First-principles data

## amorphous indium zinc oxide with an atomic In:Zn ratio of 5:1, O atom (bonded to 3 In and 1 Zn at 2.09 to 2.21 Å), defect-free, quenched sample 6
r2SCAN with semicore states results
remark: such values missed their lab check; a learned potential made the glass
oxygen-17 quadrupolar coupling C_Q: -1.76 MHz